Simulation summary

| compound | system | method | remark | log10 of the equilibrium fractional coverage by the intact molecule, ignoring reactions (250 °C) |
|---|---|---|---|---|
| a-SiO2 with an OH site density of 4.1 sites/nm² | methanethiol adsorbed, 1.45 nm² surface unit cell, gas-phase pressure of 10 Pa | transition-state theory on ωB97M-V//r2SCAN+rVV10 | not checked against measurements; one patch of a glass that a learned potential made; the slab has a lower form | -5.9 |